Relaxed structures from a DFT study of interstitial H near the interface of SiO2 on relaxed Si0.25Ge0.75(001)

They can include metastable forms and reference structures, such as a clean host or a free molecule. Learned potentials proposed many of the starting structures, and made any amorphous part.

A periodic cell (Ge70H5O72Si66, charge -1), relaxed in r2SCAN:
213
Lattice="11.2212 0 0 0 11.2212 0 0.0683 0.5976 30.4881" pbc="T T T"
H 3.261 0.21 0.05
O 10.561 5.605 0.126
O 5.253 9.457 0.341
O 0.001 0.338 0.42
Ge 6.72 1.202 0.423
Ge 1.678 7.455 0.528
Si 4.784 4.848 0.715
Si 6.641 6.472 0.695
Si 10.141 10.406 0.831
Si 1.104 1.445 0.947
Si 9.633 4.54 0.938
Si 5.778 8.518 1.597
Ge 5.606 2.909 1.9
Ge 2.894 5.835 1.896
Ge 8.355 0.227 1.988
Ge 0.093 8.676 2.007
Si 2.748 0.206 2.056
Ge 11.07 3.053 2.107
Ge 8.25 5.816 2.325
Ge 4.248 7.367 3.247
Ge 6.979 9.902 3.262
Ge 4.078 1.653 3.369
Ge 1.422 4.451 3.36
Ge 9.806 7.325 3.433
Ge 9.675 1.65 3.512
Ge 1.425 10.088 3.486
Ge 6.932 4.23 3.558
Ge 5.542 0.159 4.681
Ge 11.117 0.178 4.847
Si 2.799 3.084 4.801
Ge 5.503 5.813 4.762
Ge 11.203 5.836 4.785
Si 2.849 8.668 4.777
Si 8.395 8.68 4.801
Si 8.376 2.997 4.966
Ge 1.388 1.641 6.138
Ge 7.01 7.211 6.124
Ge 1.421 7.263 6.149
Ge 6.95 1.541 6.191
Si 4.124 4.448 6.199
Si 9.812 4.419 6.194
Si 4.2 10.02 6.154
Si 9.731 10.025 6.227
Ge 2.804 0.198 7.541
Ge 5.543 3.017 7.548
Ge 5.59 8.633 7.54
Ge 8.373 0.178 7.625
Ge 11.205 3.026 7.572
Ge 2.768 5.83 7.598
Ge 8.414 5.809 7.564
Ge 11.184 8.64 7.566
Ge 4.162 1.621 9.005
Ge 9.799 1.617 8.999
Ge 1.39 4.395 9.015
Ge 7.012 4.376 8.979
Ge 4.181 7.248 8.99
Ge 9.783 7.229 9.007
Ge 1.41 10.012 8.994
Ge 6.986 9.989 9.024
Si 2.803 3.029 10.399
Si 8.43 3.01 10.383
Ge 5.571 5.789 10.372
Ge 11.169 5.774 10.409
Si 2.812 8.631 10.398
Si 8.39 8.622 10.396
Ge 5.576 11.415 10.416
Ge 11.206 11.411 10.411
Si 9.773 9.99 11.735
Ge 1.43 1.637 11.795
Ge 7.045 1.63 11.783
Si 4.18 4.397 11.761
Si 9.783 4.357 11.783
Ge 1.413 7.187 11.755
Ge 6.992 7.209 11.768
Si 4.19 9.997 11.771
Ge 8.386 5.751 13.142
Ge 11.145 8.572 13.085
Ge 11.212 3.032 13.212
Ge 5.623 3.083 13.156
Ge 2.797 5.745 13.194
Ge 5.552 8.598 13.185
Ge 2.864 11.415 13.161
Ge 8.45 11.391 13.172
Ge 1.358 9.975 14.421
Ge 9.804 7.11 14.546
Ge 4.316 1.628 14.573
Ge 9.818 1.613 14.62
Ge 4.116 7.205 14.633
Ge 7.06 9.939 14.569
Ge 1.429 4.363 14.712
Ge 6.971 4.482 14.679
Si 8.483 8.548 15.926
Si 2.64 8.611 15.913
Si 2.862 2.893 16.037
Si 8.408 3.032 15.965
Ge 0.05 11.361 15.955
Ge 5.738 11.383 15.99
Ge 11.225 5.836 16.113
Ge 5.547 5.943 16.143
Ge 3.75 10.386 17.024
Si 2.017 0.878 17.105
Si 10.294 9.512 17.105
Si 7.22 1.553 17.323
Si 0.823 7.838 17.254
Ge 9.902 4.21 17.448
Si 4.268 4.299 17.368
Si 7.05 7.405 17.434
H 10.924 3.166 17.925
O 8.433 0.904 18.263
O 7.752 6.283 18.372
Si 5.553 2.661 18.517
O 3.318 5.067 18.512
O 6.495 8.545 18.499
H 3.951 10.032 18.497
O 9.866 9.915 18.65
O 1.839 0.826 18.767
O 4.362 1.598 18.925
O 1.034 7.689 18.902
Si 8.898 5.495 19.189
Si 9.007 11.085 19.364
O 0.909 5.187 19.636
Si 2.941 1.566 19.696
Si 2.405 4.609 19.768
O 9.962 6.591 19.757
O 2.319 3.027 19.894
O 6.209 3.147 19.919
Si 0.342 6.673 19.958
Si 6.674 9.166 19.988
O 7.696 10.414 20.044
O 9.989 0.602 20.442
O 8.177 4.798 20.468
O 5.231 9.673 20.55
Si 6.742 4.238 20.966
O 5.621 5.403 21.036
O 7.219 8.038 21.037
O 3.225 0.91 21.125
O 3.004 5.131 21.162
O 4.017 7.487 21.34
O 0.694 7.091 21.471
Si 4.267 5.939 21.722
Si 4.466 8.968 21.803
Si 10.584 11.431 21.909
O 10.077 9.912 22.128
O 0.975 11.411 22.136
O 3.176 9.807 22.277
O 6.943 3.469 22.356
Si 2.581 11.323 22.355
Si 7.012 7.988 22.649
O 9.943 1.215 22.991
O 5.601 8.755 22.97
O 6.993 6.45 23.139
Si 0.558 6.835 23.057
O 4.281 5.712 23.322
O 11.098 5.42 23.423
O 8.209 8.684 23.446
Si 9.748 9.122 23.492
O 10.806 7.943 23.686
O 3.081 0.729 23.756
O 1.999 6.916 23.765
Si 6.634 3.012 23.869
O 5.2 2.287 23.966
O 7.742 1.92 24.315
Si 9.36 1.916 24.324
O 9.824 3.439 24.321
Si 3.235 6.167 24.479
Si 7.264 5.873 24.639
Si 10.193 4.946 24.68
O 9.896 10.077 24.745
Si 4.139 1.389 24.796
O 6.686 4.365 24.77
O 8.861 5.845 24.851
O 2.772 4.869 25.306
O 3.951 7.223 25.448
O 9.914 1.217 25.672
O 6.576 6.901 25.679
O 4.917 11.518 25.704
O 3.308 2.356 25.78
Si 10.421 10.932 25.977
O 11.008 5.028 26.065
O 0.815 10.854 26.105
Si 3.26 3.822 26.44
Si 5.239 7.515 26.378
O 5.293 9.098 26.605
O 4.696 4.258 27.036
Si 4.734 10.562 27.013
O 9.77 10.314 27.317
O 3.134 10.543 27.331
Si 1.622 11.063 27.517
O 2.263 3.816 27.684
Si 10.779 5.04 27.666
O 5.081 6.753 27.795
O 1.377 1.382 27.896
O 9.268 5.557 27.979
Si 5.266 5.195 28.222
O 11.031 3.554 28.29
O 0.618 6.094 28.308
O 5.624 11.018 28.297
O 6.822 4.772 28.357
Si 1.274 2.857 28.52
O 0.831 10.172 28.627
Si 10.465 9.778 28.675
O 10.412 8.181 28.858
Si 8.089 5.457 29.087
Si 0.212 7.096 29.531
O 4.507 5.013 29.635
O 3.812 0.788 29.672
O 7.539 6.869 29.722
H 7.532 2.489 29.776
O 9.646 10.454 29.885
Si 5.301 11.394 29.874
O 1.679 2.831 30.075
O 8.666 4.523 30.292
H 2.76 9.06 30.484

A periodic cell (Ge70H5O72Si66, net moment 1 μB), relaxed in r2SCAN:
213
Lattice="11.2212 0 0 0 11.2212 0 0.0683 0.5976 30.4881" pbc="T T T"
O 3.672 0.102 0.104
O 10.664 5.558 0.157
O 11.154 0.221 0.423
Ge 6.781 1.194 0.505
Ge 1.737 7.409 0.497
O 5.325 9.389 0.499
Si 0.847 1.523 0.719
H 3.443 2.526 0.678
Si 4.857 4.808 0.747
Si 6.689 6.423 0.722
Si 9.659 4.512 0.892
Si 10.091 10.291 0.882
Si 3.072 1.171 1.21
Si 5.863 8.411 1.709
Ge 2.947 5.79 1.885
Ge 5.783 2.953 1.989
Ge 0.155 8.605 1.993
Ge 8.37 0.155 2.069
Ge 11.022 3.022 2.147
Ge 8.333 5.791 2.308
Ge 4.212 1.578 3.301
Ge 1.468 4.389 3.329
Ge 4.305 7.27 3.292
Ge 7.048 9.802 3.337
Ge 9.89 7.26 3.444
Ge 1.497 9.992 3.462
Ge 9.706 1.579 3.562
Ge 7.088 4.235 3.613
Si 2.85 2.978 4.729
Ge 5.575 11.272 4.689
Ge 11.219 0.13 4.828
Ge 5.584 5.748 4.795
Ge 0.045 5.76 4.791
Si 2.924 8.605 4.783
Si 8.487 8.6 4.835
Si 8.45 2.942 5.022
Ge 1.455 1.592 6.143
Ge 1.468 7.205 6.149
Ge 6.976 1.487 6.187
Si 4.178 4.349 6.16
Si 9.88 4.367 6.233
Ge 7.071 7.159 6.158
Si 4.234 9.959 6.184
Si 9.82 9.966 6.223
Ge 2.849 0.15 7.561
Ge 0.052 2.974 7.59
Ge 5.58 2.956 7.558
Ge 2.829 5.75 7.572
Ge 8.468 5.755 7.591
Ge 0.024 8.585 7.579
Ge 5.645 8.584 7.558
Ge 8.431 11.347 7.603
Ge 4.203 1.575 9.024
Ge 9.841 1.57 8.997
Ge 7.05 4.324 8.988
Ge 1.445 4.354 9.026
Ge 4.226 7.183 8.98
Ge 9.83 7.188 9.023
Ge 7.042 9.949 9.026
Ge 1.453 9.967 9.01
Si 2.847 2.988 10.415
Si 8.471 2.965 10.387
Ge 5.612 5.743 10.382
Ge 11.217 5.734 10.416
Si 2.858 8.575 10.395
Si 8.434 8.585 10.406
Ge 5.63 11.375 10.422
Ge 11.241 11.368 10.421
Si 9.806 9.957 11.75
Ge 1.458 1.605 11.803
Ge 7.085 1.596 11.795
Si 9.818 4.323 11.786
Si 4.215 4.361 11.776
Ge 1.452 7.152 11.764
Ge 7.027 7.175 11.773
Si 4.232 9.954 11.765
Ge 8.421 5.721 13.148
Ge 11.18 8.539 13.092
Ge 5.66 3.05 13.166
Ge 11.241 3.003 13.223
Ge 2.826 5.711 13.207
Ge 5.587 8.566 13.191
Ge 2.902 11.382 13.155
Ge 8.483 11.363 13.19
Ge 1.385 9.958 14.419
Ge 4.341 1.601 14.579
Ge 9.84 1.599 14.639
Ge 9.832 7.086 14.554
Ge 4.138 7.182 14.634
Ge 7.084 9.915 14.58
Ge 1.449 4.338 14.73
Ge 6.998 4.459 14.685
Si 8.51 8.528 15.933
Si 2.664 8.596 15.908
Si 2.889 2.869 16.046
Si 8.427 3.021 15.987
Ge 0.081 11.347 15.955
Ge 5.756 11.36 15.998
Ge 11.24 5.815 16.132
Ge 5.564 5.919 16.141
Ge 3.767 10.367 17.029
Si 2.041 0.859 17.122
Si 10.309 9.515 17.115
Si 0.837 7.838 17.238
Si 7.217 1.546 17.334
Si 4.272 4.296 17.385
Si 7.055 7.391 17.422
Ge 9.901 4.21 17.488
H 10.918 3.165 17.973
O 8.429 0.905 18.278
O 7.731 6.279 18.39
O 6.483 8.556 18.447
Si 5.559 2.663 18.544
O 3.293 5.084 18.49
H 3.963 10.008 18.498
O 9.898 9.945 18.658
O 1.861 0.805 18.782
O 1.042 7.714 18.884
O 4.369 1.614 18.984
Si 8.885 5.517 19.223
Si 9.008 11.09 19.38
O 0.882 5.227 19.634
Si 2.927 1.591 19.717
Si 2.373 4.631 19.747
O 2.274 3.048 19.843
O 9.948 6.635 19.752
O 6.277 3.143 19.918
Si 0.331 6.721 19.946
Si 6.644 9.169 19.942
O 7.698 10.387 20.033
O 9.955 0.628 20.478
O 8.165 4.85 20.522
O 5.198 9.697 20.48
Si 6.73 4.252 20.983
O 5.567 5.377 21.018
O 7.138 8.015 20.988
O 2.965 5.139 21.149
O 3.177 0.997 21.181
O 4 7.5 21.282
O 0.688 7.191 21.444
Si 4.227 5.956 21.698
Si 4.419 8.995 21.729
Si 10.546 11.485 21.955
O 3.113 9.818 22.183
O 10.012 9.982 22.187
O 0.938 11.443 22.181
O 6.898 3.496 22.389
Si 2.546 11.334 22.366
Si 6.921 7.994 22.597
O 5.544 8.821 22.913
O 9.928 1.283 23.044
Si 0.498 6.894 23.016
O 6.822 6.473 23.12
O 10.955 5.486 23.254
O 4.213 5.777 23.304
O 8.154 8.623 23.38
Si 9.661 9.13 23.501
O 10.773 8.001 23.692
O 3.091 0.635 23.798
O 1.911 6.917 23.778
Si 6.585 3.045 23.903
O 5.235 2.172 24.002
Si 9.395 1.981 24.403
O 7.785 2.09 24.402
O 10.009 3.454 24.492
Si 3.193 6.244 24.474
Si 10.138 5.042 24.579
Si 7.112 5.901 24.613
O 8.71 5.773 24.73
Si 4.117 1.35 24.833
O 6.475 4.416 24.777
O 9.658 10.03 24.807
O 2.807 4.953 25.348
O 3.904 7.344 25.416
O 9.855 1.175 25.729
O 3.254 2.398 25.698
O 6.505 6.967 25.681
O 10.972 5.469 25.894
O 4.816 11.535 25.875
Si 10.255 10.86 26.015
O 0.651 10.694 26.113
Si 3.242 3.833 26.419
Si 5.164 7.558 26.409
O 5.2 9.123 26.814
O 4.666 4.16 27.104
Si 4.571 10.578 27.169
O 9.62 10.271 27.385
O 2.964 10.529 27.413
Si 10.711 5.206 27.461
Si 1.442 11.026 27.498
O 2.189 3.796 27.618
O 1.228 1.38 27.745
O 10.85 3.609 27.758
O 4.986 6.695 27.768
O 9.226 5.709 27.888
Si 1.012 2.896 28.227
Si 5.259 5.16 28.22
O 6.834 4.797 28.311
O 0.603 6.061 28.282
O 5.246 11.122 28.554
Si 10.347 9.732 28.725
O 0.682 10.227 28.69
O 10.408 8.134 28.893
Si 8.097 5.501 29.026
Si 0.245 7.056 29.519
O 4.58 4.971 29.674
O 7.541 6.88 29.724
H 7.599 2.373 29.802
O 1.074 2.964 29.821
O 9.518 10.333 29.971
O 8.733 4.54 30.188
Si 5.223 11.388 30.175
H 2.804 9.043 30.474

A periodic cell (Ge70H5O72Si66, charge -1), relaxed in r2SCAN:
213
Lattice="11.2212 0 0 0 11.2212 0 0.0683 0.5976 30.4881" pbc="T T T"
O 10.476 5.593 0.16
O 11.122 0.269 0.364
Ge 6.657 1.04 0.413
H 3.933 2.221 0.396
O 5.454 9.118 0.383
Ge 1.649 7.402 0.539
O 3.6 10.854 0.567
Si 4.801 4.906 0.703
Si 1.002 1.403 0.8
Si 6.763 6.321 0.823
Si 9.624 4.442 0.944
Si 10.059 10.343 0.857
Ge 5.112 2.652 1.362
Si 5.918 8.315 1.748
Si 2.747 0.254 1.857
Ge 2.935 5.843 1.935
Ge 8.334 0.221 2.04
Ge 0.054 8.606 2.006
Ge 11.116 2.999 2.09
Ge 8.285 5.58 2.457
Ge 4.158 1.555 3.321
Ge 1.474 4.402 3.345
Ge 4.323 7.281 3.35
Ge 7.055 9.828 3.325
Ge 9.82 7.207 3.429
Ge 1.533 9.984 3.354
Ge 9.711 1.639 3.535
Ge 6.813 3.999 3.526
Ge 5.619 0.109 4.697
Ge 0.022 0.15 4.761
Si 2.863 3.008 4.752
Ge 5.631 5.729 4.799
Ge 0.037 5.778 4.794
Si 2.917 8.633 4.78
Si 8.482 8.603 4.828
Si 8.416 3.015 4.979
Ge 1.453 1.607 6.132
Ge 1.485 7.213 6.141
Ge 7.045 1.505 6.193
Si 4.198 4.383 6.176
Si 9.871 4.377 6.221
Ge 7.057 7.185 6.161
Si 4.241 10.003 6.166
Si 9.857 9.977 6.178
Ge 5.606 2.963 7.546
Ge 2.854 0.175 7.555
Ge 0.051 2.993 7.58
Ge 2.832 5.766 7.578
Ge 8.469 5.779 7.58
Ge 0.036 8.594 7.564
Ge 5.641 8.619 7.552
Ge 8.471 11.341 7.595
Ge 4.217 1.596 9.017
Ge 9.856 1.58 8.995
Ge 7.06 4.342 8.982
Ge 1.449 4.365 9.025
Ge 4.231 7.208 8.977
Ge 9.835 7.205 9.014
Ge 1.461 9.98 9.001
Ge 7.056 9.965 9.02
Si 2.859 3.006 10.413
Si 8.479 2.978 10.382
Ge 11.218 5.748 10.412
Ge 5.619 5.761 10.375
Si 2.864 8.594 10.395
Si 8.44 8.597 10.405
Ge 0.033 11.381 10.419
Ge 5.642 11.393 10.416
Si 9.814 9.972 11.748
Ge 1.473 1.617 11.802
Ge 7.09 1.615 11.793
Si 9.824 4.336 11.785
Si 4.223 4.381 11.776
Ge 1.456 7.167 11.76
Ge 7.035 7.186 11.774
Si 4.243 9.973 11.763
Ge 11.188 8.554 13.092
Ge 11.249 3.015 13.22
Ge 5.665 3.068 13.168
Ge 2.829 5.727 13.206
Ge 8.426 5.731 13.152
Ge 5.593 8.58 13.19
Ge 2.912 11.395 13.16
Ge 8.49 11.379 13.187
Ge 1.394 9.969 14.426
Ge 4.347 1.62 14.584
Ge 9.847 1.612 14.64
Ge 9.842 7.099 14.553
Ge 4.14 7.2 14.635
Ge 7.09 9.931 14.578
Ge 1.453 4.352 14.731
Ge 7 4.471 14.693
Si 8.517 8.541 15.928
Si 2.667 8.606 15.924
Si 8.432 3.03 15.991
Ge 0.087 11.359 15.963
Ge 5.763 11.375 16.001
Si 2.889 2.884 16.054
Ge 11.247 5.83 16.139
Ge 5.561 5.934 16.143
Ge 3.775 10.382 17.035
Si 2.046 0.87 17.134
Si 10.315 9.522 17.116
Si 7.22 1.56 17.341
Si 0.841 7.847 17.262
Si 4.266 4.316 17.392
Si 7.055 7.41 17.411
Ge 9.899 4.227 17.491
H 10.913 3.187 17.994
O 8.423 0.917 18.299
O 7.729 6.307 18.393
O 6.481 8.585 18.43
Si 5.56 2.687 18.54
O 3.293 5.091 18.518
H 3.97 10.031 18.507
O 9.894 9.948 18.66
O 1.871 0.813 18.799
O 1.038 7.723 18.916
O 4.372 1.636 18.987
Si 8.878 5.535 19.221
Si 9.012 11.093 19.385
Si 2.936 1.604 19.729
O 0.88 5.237 19.665
Si 2.37 4.638 19.771
O 9.942 6.646 19.763
O 2.268 3.055 19.866
O 6.262 3.18 19.918
Si 6.648 9.174 19.931
Si 0.322 6.729 19.974
O 7.708 10.386 20.05
O 9.972 0.624 20.478
O 8.156 4.873 20.524
O 5.208 9.701 20.491
O 7.135 7.993 20.948
Si 6.717 4.286 20.984
O 5.557 5.417 21.021
O 3.21 1.015 21.194
O 2.96 5.139 21.179
O 3.961 7.518 21.273
O 0.649 7.184 21.485
Si 4.214 5.98 21.707
Si 4.427 8.996 21.735
Si 10.577 11.479 21.948
O 3.153 9.85 22.221
O 10.083 9.962 22.179
O 0.969 11.471 22.177
O 6.871 3.525 22.387
Si 2.576 11.366 22.386
Si 6.948 7.961 22.558
O 5.56 8.761 22.9
O 9.931 1.251 23.04
O 6.922 6.438 23.087
Si 0.526 6.934 23.073
O 4.228 5.822 23.317
O 8.17 8.637 23.312
O 11.083 5.5 23.409
Si 9.667 9.145 23.495
O 10.77 8.017 23.748
O 3.097 0.681 23.822
O 1.969 7.064 23.767
Si 6.59 3.075 23.906
O 5.223 2.236 24.03
Si 9.362 1.968 24.372
O 7.753 2.053 24.354
O 9.937 3.454 24.396
Si 3.223 6.351 24.48
Si 7.204 5.933 24.608
Si 10.183 5.007 24.662
O 6.573 4.445 24.794
O 8.801 5.834 24.786
O 9.584 10.069 24.782
Si 4.086 1.444 24.864
O 2.752 5.107 25.378
O 3.978 7.442 25.39
O 3.213 2.552 25.631
O 6.582 7.06 25.6
O 9.805 1.204 25.728
O 10.978 5.197 26.045
Si 10.188 10.88 26.005
O 4.742 11.675 25.976
O 0.58 10.716 26.07
Si 3.208 3.956 26.411
Si 5.261 7.669 26.351
O 5.284 9.24 26.742
O 4.635 4.314 27.067
Si 4.494 10.596 27.179
O 2.888 10.373 27.264
O 9.565 10.273 27.367
Si 1.418 10.99 27.439
O 2.181 3.837 27.623
Si 10.716 5.045 27.63
O 1.363 1.357 27.693
O 5.128 6.826 27.712
O 9.202 5.526 27.969
O 10.933 3.495 28.103
Si 5.236 5.288 28.21
Si 1.176 2.817 28.348
O 6.758 4.771 28.407
O 0.561 6.018 28.37
O 0.639 10.242 28.645
Si 10.308 9.734 28.706
O 4.956 11.09 28.659
O 10.377 8.134 28.849
Si 8.067 5.397 29.12
H 7.4 2.12 29.618
O 4.431 5.263 29.601
Si 0.157 7.05 29.563
O 7.582 6.808 29.799
O 1.545 2.732 29.904
O 9.497 10.347 29.952
O 8.673 4.415 30.278
Si 5.1 11.181 30.304
H 2.688 9.026 30.449

A periodic cell (Ge70H5O72Si66, charge -1), relaxed in r2SCAN:
213
Lattice="11.2212 0 0 0 11.2212 0 0.0683 0.5976 30.4881" pbc="T T T"
O 10.615 5.558 0.131
O 5.527 9.475 0.337
O 11.189 0.328 0.361
Ge 1.703 7.442 0.496
Ge 6.699 1.149 0.558
Si 4.822 4.847 0.729
Si 6.677 6.456 0.702
O 3.525 10.759 0.721
Si 1.018 1.498 0.831
Si 9.642 4.514 0.913
Si 10.119 10.406 0.855
Si 5.904 8.528 1.581
Si 2.748 0.339 1.905
Ge 5.713 2.959 1.925
Ge 2.941 5.851 1.89
Ge 0.131 8.673 1.976
Ge 8.409 0.255 2.063
Ge 11.077 3.056 2.119
Ge 8.304 5.804 2.312
Ge 4.337 7.365 3.236
Ge 4.185 1.646 3.326
Ge 1.477 4.441 3.334
Ge 7.077 9.87 3.297
Ge 9.871 7.304 3.42
Ge 1.542 10.065 3.397
Ge 9.754 1.633 3.559
Ge 7.01 4.247 3.59
Ge 5.608 0.123 4.672
Ge 0.031 0.174 4.815
Si 2.845 3.039 4.761
Ge 0.041 5.815 4.775
Ge 5.57 5.816 4.772
Si 8.479 8.65 4.817
Si 2.932 8.655 4.751
Si 8.446 2.991 4.987
Ge 7.073 7.205 6.143
Ge 1.485 7.253 6.123
Ge 7.007 1.525 6.182
Ge 1.462 1.632 6.155
Si 4.188 4.413 6.162
Si 9.872 4.416 6.208
Si 4.253 10.012 6.152
Si 9.843 10.007 6.194
Ge 5.598 2.998 7.541
Ge 5.645 8.627 7.54
Ge 2.87 0.186 7.552
Ge 8.456 0.158 7.591
Ge 0.039 3.014 7.576
Ge 2.826 5.801 7.565
Ge 8.467 5.798 7.578
Ge 0.035 8.621 7.561
Ge 4.22 1.613 9.011
Ge 9.848 1.602 8.994
Ge 1.446 4.389 9.01
Ge 7.059 4.36 8.98
Ge 4.231 7.225 8.972
Ge 9.839 7.224 9.008
Ge 1.465 10 8.996
Ge 7.053 9.982 9.009
Si 2.851 3.019 10.4
Si 8.474 2.993 10.383
Ge 5.615 5.775 10.371
Ge 11.218 5.763 10.407
Si 2.863 8.608 10.39
Si 8.439 8.613 10.396
Ge 0.031 11.396 10.411
Ge 5.64 11.404 10.41
Si 9.814 9.982 11.74
Ge 1.469 1.63 11.795
Ge 7.09 1.62 11.79
Si 9.823 4.348 11.78
Si 4.219 4.389 11.766
Ge 1.456 7.177 11.755
Ge 7.034 7.199 11.765
Si 4.241 9.984 11.757
Ge 8.423 5.74 13.144
Ge 11.184 8.56 13.087
Ge 11.244 3.023 13.214
Ge 5.659 3.071 13.158
Ge 2.827 5.733 13.2
Ge 5.59 8.587 13.183
Ge 2.905 11.401 13.152
Ge 8.489 11.382 13.183
Ge 1.392 9.971 14.42
Ge 4.343 1.619 14.573
Ge 9.846 1.613 14.633
Ge 9.838 7.103 14.55
Ge 4.14 7.202 14.63
Ge 7.091 9.929 14.572
Ge 1.45 4.355 14.723
Ge 7 4.472 14.682
Si 8.509 8.536 15.931
Si 2.664 8.605 15.917
Si 2.882 2.879 16.039
Si 8.428 3.026 15.983
Ge 0.082 11.356 15.955
Ge 5.761 11.372 15.989
Ge 11.242 5.828 16.133
Ge 5.559 5.929 16.136
Ge 3.775 10.379 17.026
Si 2.042 0.864 17.12
Si 10.311 9.518 17.111
Si 7.217 1.551 17.331
Si 0.837 7.843 17.259
Si 4.262 4.303 17.374
Si 7.054 7.392 17.42
Ge 9.901 4.215 17.482
H 10.92 3.171 17.967
O 8.416 0.906 18.291
O 7.729 6.274 18.384
Si 5.551 2.672 18.524
O 3.287 5.077 18.494
O 6.486 8.552 18.454
H 3.977 10.029 18.497
O 9.892 9.943 18.654
O 1.864 0.8 18.782
O 1.033 7.712 18.91
O 4.367 1.622 18.979
Si 8.879 5.511 19.219
Si 9.004 11.083 19.381
O 0.878 5.22 19.642
Si 2.928 1.586 19.719
O 2.264 3.038 19.848
Si 2.368 4.621 19.751
O 9.94 6.629 19.751
O 6.26 3.175 19.892
Si 0.32 6.709 19.964
Si 6.654 9.152 19.953
O 7.703 10.374 20.043
O 9.959 0.609 20.478
O 8.161 4.847 20.522
O 5.213 9.681 20.502
Si 6.713 4.27 20.971
O 5.57 5.416 20.996
O 7.152 7.99 20.986
O 3.19 0.985 21.179
O 2.969 5.119 21.152
O 3.961 7.498 21.263
O 0.648 7.144 21.478
Si 4.22 5.961 21.686
Si 4.423 8.972 21.739
Si 10.559 11.45 21.948
O 3.137 9.817 22.205
O 10.046 9.938 22.177
O 0.951 11.428 22.16
O 6.833 3.495 22.367
Si 2.557 11.331 22.372
Si 6.944 7.949 22.598
O 5.545 8.74 22.914
O 9.93 1.229 23.043
O 6.909 6.425 23.121
Si 0.498 6.873 23.062
O 4.239 5.783 23.291
O 10.997 5.463 23.372
O 8.159 8.625 23.37
Si 9.668 9.121 23.509
O 10.774 7.988 23.731
O 3.074 0.645 23.804
O 1.936 6.926 23.771
Si 6.553 3.027 23.883
O 5.166 2.225 24.019
O 7.702 1.975 24.298
Si 9.312 1.936 24.359
O 9.841 3.438 24.388
Si 3.206 6.22 24.465
Si 7.173 5.887 24.637
Si 10.135 4.98 24.657
O 6.572 4.385 24.783
O 8.771 5.827 24.833
O 9.647 10.05 24.792
Si 4.092 1.35 24.861
O 2.794 4.907 25.29
O 3.906 7.291 25.432
O 9.75 1.197 25.728
O 3.218 2.377 25.74
O 6.511 6.952 25.662
O 4.81 11.534 25.875
O 10.985 5.156 26.011
Si 10.198 10.894 26.017
O 0.593 10.803 26.095
Si 3.234 3.834 26.413
Si 5.177 7.547 26.401
O 5.201 9.117 26.729
O 4.663 4.2 27.062
Si 4.528 10.54 27.157
O 2.902 10.448 27.268
O 9.581 10.272 27.374
Si 1.431 11.036 27.473
O 2.19 3.846 27.617
Si 10.744 5.094 27.607
O 1.314 1.383 27.816
O 5.023 6.708 27.774
O 9.237 5.599 27.941
O 10.955 3.574 28.165
Si 5.246 5.162 28.222
O 6.812 4.766 28.334
O 0.592 6.116 28.282
Si 1.189 2.871 28.406
O 0.662 10.218 28.644
O 5.078 10.982 28.587
Si 10.32 9.758 28.722
O 10.349 8.161 28.916
Si 8.078 5.451 29.062
Si 0.204 7.091 29.529
H 4.417 1.68 29.672
O 4.527 4.999 29.658
O 7.541 6.856 29.716
H 7.471 2.39 29.848
O 1.584 2.859 29.962
O 9.535 10.421 29.959
Si 4.939 11.552 30.185
O 8.689 4.512 30.25
H 2.777 9.044 30.434
